Relaxed structures from a DFT study of interstitial N near the interface of amorphous Al2O3 on amorphous InGaZnO4

They can include metastable forms and reference structures, such as a clean host or a free molecule. Learned potentials proposed many of the starting structures, and made any amorphous part.

A periodic cell (Al52Ga20In20NO158Zn20, net moment 1 μB), relaxed in r2SCAN:
271
Lattice="11 0 0 0 11 0 0 0 25.6374" pbc="T T T"
O 7.572 9.489 0.215
O 0.283 9.927 0.242
Ga 8.294 3.769 0.318
In 2.565 3.95 0.508
Zn 6.973 0.267 0.704
Zn 3.557 0.543 0.696
O 5.696 7.188 0.655
In 9.411 9.098 1.048
Ga 5.685 5.301 1.081
O 8.962 5.347 1.091
In 3.57 7.516 1.091
O 1.387 7.729 1.144
O 5.843 3.235 1.173
In 10.948 6.151 1.184
O 3.832 5.389 1.319
O 9.086 2.673 1.596
O 3.34 9.82 1.611
O 0.412 0.98 1.744
O 3.094 2.203 1.658
Zn 10.988 2.903 1.654
Zn 1.462 9.651 1.852
O 0.941 4.48 2.18
O 5.821 0.298 2.355
O 8.779 10.635 2.421
O 9.643 7.562 2.532
Ga 5.778 2.131 2.576
O 6.383 5.55 2.861
Zn 8.439 5.838 2.953
Ga 10.355 0.31 3.078
O 4.273 7.696 3.099
Ga 2.833 2.021 3.453
Zn 8.851 2.888 3.499
O 0.392 9.743 3.501
In 4.249 9.879 3.515
O 1.028 6.714 3.723
O 7.148 2.121 3.821
O 4.583 2.695 3.903
Zn 4.972 4.706 3.973
Ga 1.321 4.87 3.986
Ga 10.722 7.997 3.978
In 7.354 10.926 4.099
O 2.901 0.37 4.211
O 9.386 4.561 4.227
Zn 2.849 7.122 4.282
In 6.016 7.321 4.292
O 1.61 3.006 4.353
O 10.093 1.482 4.469
O 6.013 9.386 4.459
O 3.196 5.193 4.587
O 7.931 6.889 4.952
O 2.939 8.832 5.148
Zn 1.576 10.184 5.065
O 8.763 10.047 5.406
Ga 5.734 2.441 5.489
O 6.17 4.254 5.536
Zn 0.144 2.944 5.668
O 10.667 8.16 5.785
O 6.571 0.892 5.916
O 0.86 4.905 5.923
In 8.294 4.983 5.926
O 5.06 6.819 6.139
In 9.755 0.531 6.428
In 2.808 4.089 6.424
In 8.646 8.233 6.538
O 4.168 2.38 6.614
Zn 0.295 6.547 6.726
O 0.801 10.748 6.764
O 9.764 2.611 7.04
In 3.857 8.274 6.952
Zn 2.765 0.92 7.074
O 1.54 2.522 7.179
Zn 5.703 5.381 7.345
O 9.409 6.304 7.316
O 4.147 10.384 7.328
O 1.724 7.676 7.635
In 6.337 10.829 7.646
O 7.019 8.829 7.734
O 7.472 4.422 7.784
Ga 0.767 9.28 7.918
O 8.436 0.405 8.094
O 4.024 4.541 8.123
In 8.109 2.543 8.491
O 6.09 1.854 8.638
Ga 4.417 2.671 8.556
O 10.111 9.023 8.739
In 0.263 3.015 8.777
Zn 8.656 5.523 8.954
O 3.32 1.147 9.114
O 4.199 8.293 9.066
Ga 3.862 10.188 9.237
O 5.96 6.087 9.269
O 1.938 9.747 9.364
Zn 2.166 7.61 9.603
In 6.338 8.138 9.58
O 10.925 1.173 9.71
O 9.475 3.814 9.652
O 5.672 10.369 9.882
In 9.372 10.842 9.909
O 1.699 3.844 10.04
Zn 1.65 0.518 10.11
Ga 4.55 5.252 10.103
O 8.297 7.073 10.139
Ga 9.97 7.907 10.349
O 4.558 3.381 10.372
O 0.439 6.854 10.414
Zn 6.139 1.292 10.546
O 8.09 1.447 10.55
O 3.134 6.371 10.717
Ga 2.942 2.974 11.2
O 9.868 9.447 11.414
In 9.215 2.769 11.649
In 1.186 5.247 11.581
Zn 7.303 5.928 11.568
O 2.27 1.357 11.718
O 3.429 9.329 11.748
O 5.356 5.823 11.883
Ga 4.248 7.443 11.867
O 5.928 8.411 11.985
O 5.229 1.226 12.215
Zn 5.073 10.321 12.184
O 0.021 3.393 12.346
O 8.087 4.376 12.324
O 2.806 4.183 12.57
O 10.189 0.836 12.802
N 8.647 7.059 12.81
Ga 0.941 1.49 12.944
Ga 10.574 9.913 13.111
Ga 2.432 9.083 13.29
Zn 4.36 4.873 13.395
O 0.687 8.333 13.368
O 0.451 5.579 13.544
O 3.428 7.369 13.489
O 8.261 7.967 13.599
Ga 5.925 1.995 13.691
O 7.788 2.124 13.77
Ga 6.44 8.459 13.799
O 1.371 10.718 13.799
O 5.875 3.812 13.995
Al 7.739 4.027 14.025
Al 0.057 3.968 14.134
O 6.163 10.223 14.077
O 0.968 2.469 14.427
Al 0.605 6.985 14.523
O 9.554 10.025 14.638
In 9.266 1.117 14.899
O 9.41 3.746 14.855
O 7.461 5.564 15.022
O 3.102 9.26 15.081
O 4.129 5.675 15.349
Al 3.636 7.494 15.331
O 5.709 7.599 15.286
O 5.292 1.461 15.39
O 10.198 7.208 15.543
O 1.954 6.744 15.602
Al 1.877 10.429 15.591
Al 6.136 10.934 15.695
Al 5.826 5.675 15.842
O 3.057 3.394 15.865
O 0.643 4.273 16.05
Al 8.642 6.479 16.043
Al 9.84 8.938 15.99
Al 1.415 2.51 16.142
Al 2.442 5.054 16.067
O 7.773 0.307 16.26
O 2.217 0.956 16.308
Al 4.584 2.758 16.44
O 8.216 8.237 16.393
O 0.475 9.614 16.379
O 10.525 1.877 16.542
Al 9.807 3.579 16.7
O 5.744 4.091 16.793
O 5.519 9.73 16.817
Al 6.545 8.226 16.965
O 8.922 5.141 17.194
O 8.069 2.795 17.265
O 3.899 7.657 17.284
O 6.652 6.387 17.377
Al 7.279 4.314 17.642
Al 7.868 1.141 17.816
O 2.482 5.227 17.839
O 2.728 10.153 17.751
O 4.276 1.916 17.946
Al 4.178 9.29 17.872
O 1.54 2.583 18.068
Al 0.98 9.576 18.104
Al 2.619 1.019 18.166
Al 2.72 6.869 18.371
O 10.318 3.524 18.519
O 1.364 7.936 18.581
O 10.202 9.101 18.624
O 6.456 0.52 18.674
Al 10.867 1.788 18.65
Al 1.151 4.308 18.673
O 6.749 8.495 18.738
O 0.859 0.216 18.834
O 9.302 0.814 18.786
O 0.114 5.748 18.929
Al 7.204 6.779 19.168
O 7.472 4.733 19.348
Al 9.456 5.047 19.251
Al 10.688 7.444 19.309
O 8.938 6.829 19.355
Al 5.092 1.5 19.5
O 4.549 9.325 19.654
Al 9.469 10.305 19.691
Al 6.369 9.96 19.824
O 3.318 0.877 19.918
O 3.463 6.727 19.965
O 1.89 4.24 20.358
O 5.945 6.378 20.359
O 0.443 1.93 20.454
O 5.981 2.792 20.465
O 7.98 10.179 20.539
Al 0.969 0.212 20.733
Al 6.147 4.614 20.804
Al 4.847 7.754 20.769
O 5.55 0.341 20.904
O 2.043 9.755 20.857
O 9.77 4.7 20.972
O 0.095 7.477 21.038
Al 3.74 10.45 20.977
Al 2.951 5.472 21.087
O 10.433 10.4 21.116
Al 1.301 2.998 21.495
O 6.205 8.765 21.479
O 4.38 4.568 21.648
Al 6.592 1.647 21.837
Al 0.056 5.781 21.844
Al 1.651 8.181 21.795
O 3.61 8.266 22.016
O 1.83 6.29 22.174
Al 7.587 9.612 22.166
O 8.257 2.338 22.263
O 7.182 4.856 22.311
Al 8.859 4.191 22.412
O 1.005 0.489 22.547
O 2.699 2.459 22.509
O 0.46 3.993 22.654
O 3.86 10.928 22.783
Al 4.144 3.371 22.934
Al 10.608 10.258 22.897
O 6.978 0.1 23.025
O 9.062 9.083 23.011
O 5.608 2.397 23.139
O 9.781 5.939 23.113
Al 2.473 0.864 23.327
O 0.769 8.875 23.291
O 5.019 6.445 23.583
Al 4.141 7.916 23.646
Al 6.572 5.767 23.715
Al 9.276 7.466 23.78
Al 5.344 10.832 23.767
Al 8.706 1.731 23.887
O 10.001 0.543 24.202
O 9.316 3.546 24.207
O 7.572 7.173 24.198
Al 0.1 3.954 24.346
O 5.355 9.124 24.262
O 4.057 3.482 24.697
O 2.826 8.05 24.776
O 2.153 0.549 24.985
Al 5.711 2.646 25.032
Al 1.044 8.403 25.027
O 6.691 4.614 25.096
O 5.197 0.817 25.246
O 7.501 1.96 25.187
O 0.992 5.171 25.224
O 10.27 7.673 25.237
Al 6.556 8.229 25.214
O 0.592 2.594 25.352
Al 0.448 0.76 25.519

A periodic cell (Al52Ga20In20NO158Zn20, net moment 1 μB), relaxed in r2SCAN:
271
Lattice="11 0 0 0 11 0 0 0 25.6374" pbc="T T T"
O 7.587 9.487 0.224
O 0.295 9.921 0.228
Ga 8.307 3.764 0.324
In 2.579 3.948 0.502
Zn 6.962 0.265 0.667
Zn 3.563 0.549 0.661
O 5.719 7.191 0.677
Ga 5.7 5.306 1.105
O 8.976 5.341 1.105
In 3.583 7.51 1.085
O 1.397 7.725 1.131
In 9.427 9.096 1.056
O 5.867 3.234 1.193
In 10.963 6.143 1.179
O 3.844 5.388 1.323
O 3.099 2.2 1.639
O 9.078 2.675 1.629
Zn 10.985 2.882 1.637
O 3.382 9.804 1.564
O 0.419 0.965 1.74
Zn 1.498 9.661 1.817
O 0.944 4.45 2.187
O 5.87 0.305 2.347
O 9.664 7.544 2.538
O 8.836 10.604 2.466
Ga 5.857 2.131 2.603
O 6.396 5.551 2.906
Zn 8.45 5.824 2.966
Ga 10.405 0.297 3.116
O 4.298 7.691 3.113
Ga 2.881 2.003 3.434
In 4.346 9.866 3.445
Zn 8.898 2.869 3.546
O 0.455 9.724 3.485
O 1.076 6.69 3.694
O 7.197 2.094 3.879
O 4.622 2.679 3.911
Zn 5.016 4.683 4.029
Ga 1.36 4.844 3.978
Ga 10.775 7.98 3.956
O 2.979 0.321 4.115
In 7.412 10.916 4.137
O 9.35 4.57 4.264
Zn 2.88 7.115 4.297
O 1.681 2.976 4.383
In 6.027 7.307 4.378
O 6.085 9.356 4.399
O 10.142 1.458 4.52
O 3.228 5.18 4.604
Zn 1.687 10.155 5.004
O 7.944 6.919 5.056
O 2.99 8.77 5.237
O 8.813 10.068 5.446
Ga 5.706 2.394 5.535
O 6.175 4.2 5.615
Zn 0.171 2.876 5.69
O 10.735 8.139 5.752
O 6.421 0.78 5.896
O 0.855 4.875 5.887
In 8.316 5.029 5.984
O 5.072 6.79 6.225
In 2.796 4.047 6.409
In 9.82 0.452 6.573
O 4.133 2.345 6.657
Zn 0.328 6.523 6.693
In 8.748 8.297 6.651
O 0.984 10.798 6.69
O 9.784 2.568 7.084
In 3.824 8.197 7.078
Zn 2.741 0.871 7.158
O 1.536 2.537 7.233
Zn 5.728 5.342 7.419
O 9.483 6.326 7.372
O 4.109 10.305 7.439
O 1.66 7.625 7.735
In 6.281 10.792 7.685
O 7.533 4.497 7.849
O 7.042 8.8 7.801
Ga 0.798 9.303 7.81
O 8.316 0.483 8.09
O 3.969 4.553 8.117
O 10.028 9.414 8.223
In 8.085 2.574 8.528
Ga 4.369 2.644 8.6
O 6.059 1.895 8.669
In 0.232 2.989 8.813
Zn 8.825 5.581 9.04
O 3.293 1.089 9.166
O 4.241 8.231 9.168
O 5.883 5.993 9.391
O 1.858 9.668 9.388
Ga 3.845 10.095 9.371
O 10.904 1.101 9.636
In 6.337 8.099 9.638
O 9.462 3.802 9.702
Zn 1.685 7.639 9.777
In 9.351 10.759 9.821
O 5.705 10.352 9.862
Ga 4.275 5.282 10.023
Zn 1.607 0.455 10.12
O 1.628 3.881 10.059
O 8.168 6.996 10.28
O 4.443 3.41 10.362
Zn 6.163 1.206 10.542
O 8.109 1.413 10.564
O 2.889 6.436 10.684
O 0.064 6.836 10.733
Ga 2.862 2.966 11.199
Zn 6.932 5.633 11.297
Ga 9.531 7.65 11.382
O 9.819 9.495 11.447
O 2.18 1.358 11.699
In 9.128 2.761 11.731
In 1.114 5.236 11.667
O 3.43 9.399 11.697
O 5.083 5.791 11.843
Ga 4.16 7.475 11.802
O 5.913 8.352 11.929
O 5.241 1.153 12.201
O 8.045 4.485 12.3
Zn 5.154 10.236 12.304
O 10.937 3.436 12.389
O 2.722 4.132 12.591
O 10.155 0.85 12.874
Ga 0.903 1.516 12.964
N 8.461 7.53 13.093
Ga 10.541 9.949 13.203
Ga 2.402 9.114 13.253
Zn 4.269 4.847 13.411
O 3.344 7.422 13.428
O 0.637 8.359 13.392
Ga 5.929 1.993 13.638
O 7.809 2.167 13.72
O 0.555 5.6 13.675
Ga 6.73 8.301 13.711
O 1.369 10.748 13.771
O 5.834 3.792 13.891
O 9.172 6.834 13.945
Al 7.689 4.072 14.008
O 6.322 10.093 14.015
Al 0.051 4.002 14.181
O 0.958 2.495 14.436
Al 0.589 7.053 14.636
O 9.389 3.818 14.847
O 9.559 9.981 14.754
In 9.263 1.112 14.924
O 3.159 9.333 15.014
O 7.369 5.497 15.075
O 5.719 7.586 15.2
O 5.303 1.415 15.322
O 4.107 5.696 15.283
Al 3.671 7.547 15.262
Al 1.934 10.494 15.536
O 2.01 6.82 15.629
Al 6.181 10.883 15.603
O 3.062 3.426 15.84
Al 8.768 6.483 15.805
Al 5.773 5.706 15.851
O 10.412 7.273 15.933
Al 2.45 5.099 16.043
Al 1.425 2.547 16.143
O 0.647 4.294 16.078
O 7.765 0.35 16.244
O 8.184 8.184 16.23
Al 9.885 8.973 16.246
O 2.26 1.004 16.288
O 0.572 9.709 16.348
Al 4.59 2.744 16.384
O 10.516 1.913 16.535
Al 9.777 3.618 16.696
O 5.713 4.087 16.749
O 5.558 9.726 16.755
Al 6.553 8.192 16.891
O 8.913 5.206 17.134
O 8.054 2.852 17.244
O 3.921 7.7 17.249
O 6.538 6.383 17.407
Al 7.263 4.407 17.565
Al 7.853 1.198 17.793
O 2.494 5.259 17.819
Al 4.241 9.319 17.843
O 2.805 10.213 17.759
O 4.301 1.936 17.915
Al 1.075 9.632 18.041
Al 2.658 1.063 18.146
O 1.546 2.602 18.058
Al 2.724 6.914 18.319
O 10.136 9.134 18.388
O 10.313 3.554 18.501
Al 10.867 1.816 18.624
Al 1.149 4.34 18.63
O 1.365 7.994 18.557
O 6.463 0.544 18.657
O 9.298 0.845 18.749
O 6.773 8.528 18.676
O 0.862 0.226 18.811
O 0.117 5.777 18.893
Al 7.196 6.805 19.128
Al 9.443 5.089 19.2
Al 10.685 7.469 19.217
O 7.474 4.774 19.303
O 8.938 6.876 19.322
Al 5.115 1.539 19.477
O 4.578 9.354 19.636
Al 9.48 10.312 19.602
Al 6.394 9.98 19.784
O 3.335 0.933 19.906
O 3.461 6.761 19.925
O 1.884 4.256 20.326
O 0.441 1.934 20.432
O 5.958 6.413 20.355
O 5.999 2.825 20.453
O 8.008 10.184 20.496
Al 0.983 0.218 20.694
Al 4.85 7.78 20.744
Al 6.169 4.647 20.779
O 2.089 9.781 20.837
O 5.569 0.373 20.886
O 9.762 4.741 20.929
Al 3.774 10.503 20.942
Al 2.95 5.493 21.04
O 0.101 7.525 20.958
O 10.463 10.353 21.031
Al 1.294 3.019 21.464
O 6.211 8.796 21.459
O 4.377 4.595 21.632
Al 1.665 8.194 21.748
Al 6.603 1.68 21.823
Al 0.039 5.828 21.773
O 3.617 8.239 22.009
O 1.808 6.3 22.122
Al 7.601 9.634 22.127
O 8.275 2.358 22.251
O 7.197 4.871 22.302
Al 8.887 4.216 22.388
O 0.998 0.481 22.512
O 2.688 2.478 22.5
O 0.419 3.984 22.626
Al 10.614 10.248 22.841
O 3.871 10.944 22.76
Al 4.144 3.391 22.918
O 6.991 0.115 23.005
O 9.069 9.094 22.981
O 5.617 2.424 23.128
O 9.792 5.97 23.074
Al 2.467 0.868 23.294
O 0.773 8.868 23.261
O 5.034 6.443 23.623
Al 4.15 7.911 23.638
Al 6.589 5.765 23.718
Al 5.355 10.834 23.742
Al 9.283 7.482 23.765
Al 8.719 1.744 23.872
O 10.008 0.543 24.174
O 9.318 3.565 24.212
O 7.588 7.174 24.202
Al 0.108 3.948 24.327
O 5.364 9.129 24.257
O 4.065 3.487 24.691
O 2.832 8.044 24.766
O 2.153 0.55 24.957
Al 5.724 2.663 25.026
Al 1.05 8.399 25.003
O 6.7 4.612 25.108
O 5.211 0.824 25.226
O 7.516 1.966 25.183
O 1.003 5.156 25.22
O 10.275 7.674 25.229
Al 6.564 8.228 25.212
O 0.583 2.585 25.343
Al 0.447 0.751 25.497

A periodic cell (Al52Ga20In20NO158Zn20, charge +1), relaxed in r2SCAN:
271
Lattice="11 0 0 0 11 0 0 0 25.6374" pbc="T T T"
O 7.585 9.489 0.23
O 0.288 9.923 0.237
Ga 8.306 3.763 0.32
In 2.584 3.957 0.506
Zn 6.959 0.265 0.676
Zn 3.556 0.55 0.671
O 5.714 7.191 0.668
Ga 5.704 5.31 1.103
O 8.98 5.342 1.093
In 3.587 7.519 1.092
O 1.399 7.728 1.138
In 9.424 9.096 1.06
O 5.869 3.241 1.193
In 10.963 6.147 1.174
O 3.848 5.392 1.338
O 3.102 2.207 1.645
O 9.085 2.679 1.627
Zn 10.992 2.894 1.637
O 3.373 9.815 1.589
O 0.423 0.975 1.742
Zn 1.49 9.661 1.825
O 0.945 4.466 2.191
O 5.867 0.308 2.363
O 9.658 7.548 2.548
O 8.825 10.612 2.468
Ga 5.846 2.137 2.599
O 6.411 5.568 2.902
Zn 8.457 5.826 2.947
Ga 10.394 0.312 3.102
O 4.316 7.701 3.116
Ga 2.881 2.02 3.439
Zn 8.885 2.895 3.533
O 0.438 9.738 3.49
In 4.329 9.879 3.473
O 1.073 6.712 3.712
O 7.19 2.112 3.873
O 4.623 2.702 3.911
Zn 5.02 4.706 4.013
Ga 1.37 4.869 3.976
Ga 10.762 7.994 3.97
In 7.401 10.923 4.13
O 2.975 0.352 4.155
O 9.356 4.586 4.264
Zn 2.881 7.137 4.282
O 1.688 3.005 4.387
In 6.046 7.327 4.372
O 6.065 9.379 4.448
O 10.143 1.484 4.505
O 3.238 5.206 4.607
Zn 1.663 10.177 5.005
O 7.952 6.95 5.083
O 2.986 8.804 5.211
Ga 5.728 2.42 5.515
O 8.806 10.079 5.453
O 6.187 4.228 5.606
Zn 0.172 2.929 5.674
O 10.739 8.168 5.771
O 6.465 0.822 5.904
O 0.869 4.899 5.894
In 8.32 5.05 5.98
O 5.094 6.812 6.228
In 2.812 4.066 6.401
In 9.816 0.514 6.504
O 4.154 2.369 6.651
Zn 0.336 6.542 6.695
In 8.755 8.315 6.671
O 0.948 10.813 6.698
In 3.836 8.227 7.037
Zn 2.746 0.895 7.122
O 9.789 2.616 7.07
O 1.546 2.55 7.217
Zn 5.734 5.355 7.402
O 9.491 6.335 7.378
O 4.139 10.335 7.405
O 1.691 7.652 7.705
In 6.308 10.811 7.672
O 7.061 8.83 7.843
Ga 0.78 9.306 7.804
O 7.528 4.515 7.853
O 8.357 0.501 8.064
O 3.992 4.569 8.123
O 10.032 9.328 8.319
In 8.095 2.59 8.51
Ga 4.387 2.65 8.584
O 6.077 1.888 8.665
In 0.247 3.007 8.795
Zn 8.826 5.585 9.031
O 3.302 1.107 9.147
O 4.231 8.248 9.138
Ga 3.852 10.127 9.315
O 5.913 6.003 9.428
O 1.884 9.698 9.362
In 6.322 8.114 9.65
O 10.915 1.144 9.666
O 9.473 3.815 9.697
Zn 1.823 7.665 9.723
In 9.374 10.789 9.79
O 5.684 10.358 9.903
O 1.66 3.869 10.05
Ga 4.292 5.27 10.018
Zn 1.619 0.474 10.106
O 8.196 7.005 10.318
O 4.473 3.403 10.358
Zn 6.17 1.236 10.543
O 8.117 1.421 10.555
O 2.926 6.424 10.688
O 0.157 6.85 10.658
Ga 2.892 2.951 11.198
Zn 6.92 5.572 11.25
Ga 9.656 7.726 11.193
O 9.865 9.537 11.432
In 1.138 5.226 11.636
O 2.205 1.345 11.703
In 9.148 2.77 11.706
O 3.429 9.357 11.716
Ga 4.162 7.442 11.842
O 5.098 5.774 11.873
O 5.912 8.343 11.958
O 5.236 1.178 12.198
Zn 5.13 10.261 12.228
O 8.059 4.498 12.305
O 10.952 3.429 12.377
O 2.731 4.124 12.586
O 10.173 0.858 12.887
Ga 0.923 1.53 12.96
N 8.497 7.65 13.085
Ga 10.593 9.973 13.187
Ga 2.417 9.111 13.267
Zn 4.27 4.827 13.428
O 0.647 8.352 13.365
O 3.326 7.389 13.458
O 0.511 5.607 13.623
Ga 5.927 1.982 13.653
O 7.809 2.16 13.72
Ga 6.634 8.365 13.742
O 9.051 6.848 13.803
O 1.377 10.74 13.789
O 5.843 3.786 13.913
Al 7.691 4.054 14.006
O 6.277 10.143 14.02
Al 0.051 4.003 14.172
O 0.981 2.513 14.425
Al 0.646 7.036 14.587
O 9.516 9.93 14.678
O 9.386 3.839 14.842
In 9.249 1.09 14.909
O 7.377 5.516 15.048
O 3.148 9.305 15.033
O 5.706 7.588 15.213
O 5.304 1.422 15.342
O 4.107 5.684 15.307
Al 3.662 7.527 15.291
Al 1.935 10.467 15.575
Al 6.162 10.89 15.632
O 1.994 6.797 15.652
O 10.323 7.246 15.734
O 3.061 3.413 15.853
Al 5.778 5.683 15.86
Al 8.701 6.444 15.904
Al 1.416 2.537 16.14
O 0.643 4.292 16.068
Al 2.447 5.078 16.068
O 7.774 0.308 16.245
O 8.172 8.171 16.244
Al 9.855 8.959 16.175
O 2.244 0.995 16.29
O 0.528 9.674 16.333
Al 4.582 2.733 16.404
O 10.505 1.898 16.499
Al 9.773 3.592 16.693
O 5.719 4.074 16.76
O 5.537 9.717 16.767
Al 6.534 8.191 16.917
O 8.049 2.816 17.238
O 8.897 5.169 17.159
O 3.92 7.678 17.261
O 6.562 6.375 17.395
Al 7.254 4.349 17.607
O 2.764 10.18 17.716
Al 7.854 1.163 17.799
O 2.491 5.242 17.837
O 4.285 1.916 17.925
Al 4.213 9.307 17.851
Al 1.028 9.604 18.045
O 1.529 2.59 18.057
Al 2.636 1.042 18.151
Al 2.722 6.896 18.34
O 10.137 9.107 18.412
O 10.298 3.528 18.501
O 1.354 7.968 18.55
Al 1.143 4.324 18.646
O 6.455 0.526 18.654
O 9.302 0.821 18.747
Al 10.863 1.801 18.65
O 6.771 8.512 18.687
O 0.858 0.211 18.807
O 0.1 5.758 18.876
Al 7.191 6.79 19.143
Al 9.438 5.063 19.225
Al 10.681 7.446 19.243
O 7.469 4.749 19.323
O 8.931 6.852 19.329
Al 5.101 1.515 19.486
O 4.564 9.337 19.632
Al 9.473 10.291 19.616
Al 6.382 9.964 19.796
O 3.32 0.896 19.903
O 3.451 6.749 19.945
O 1.871 4.25 20.338
O 0.442 1.92 20.438
O 5.944 6.393 20.351
O 5.986 2.806 20.454
O 7.999 10.178 20.502
Al 0.983 0.2 20.701
Al 6.15 4.628 20.796
Al 4.844 7.764 20.755
O 2.074 9.758 20.835
O 5.558 0.353 20.886
O 9.766 4.721 20.945
O 0.104 7.494 20.973
O 10.46 10.342 21.038
Al 3.762 10.472 20.957
Al 2.945 5.48 21.06
Al 1.292 3.004 21.477
O 6.21 8.78 21.45
O 4.372 4.578 21.637
Al 6.597 1.664 21.828
Al 0.048 5.803 21.807
Al 1.661 8.181 21.763
O 3.617 8.253 22.013
O 1.816 6.294 22.148
Al 7.594 9.623 22.135
O 8.266 2.35 22.254
O 7.187 4.864 22.305
Al 8.873 4.205 22.398
O 0.998 0.47 22.514
O 2.688 2.465 22.503
O 0.435 3.986 22.637
Al 10.609 10.242 22.85
O 3.866 10.936 22.768
Al 4.14 3.378 22.926
O 6.984 0.106 23.005
O 9.066 9.087 22.984
O 5.611 2.409 23.133
O 9.788 5.957 23.089
Al 2.464 0.859 23.302
O 0.769 8.862 23.267
O 5.028 6.444 23.604
Al 4.149 7.915 23.643
Al 6.582 5.767 23.719
Al 9.281 7.475 23.772
Al 5.35 10.836 23.752
Al 8.716 1.737 23.875
O 10.007 0.538 24.176
O 9.318 3.557 24.209
O 7.583 7.175 24.201
Al 0.107 3.948 24.334
O 5.367 9.129 24.258
O 4.065 3.487 24.696
O 2.834 8.053 24.774
O 2.149 0.545 24.964
Al 5.723 2.662 25.03
Al 1.05 8.402 25.011
O 6.698 4.613 25.105
O 5.208 0.823 25.238
O 7.514 1.964 25.186
O 1.006 5.157 25.223
O 10.274 7.674 25.235
Al 6.566 8.231 25.214
O 0.582 2.585 25.346
Al 0.444 0.752 25.502
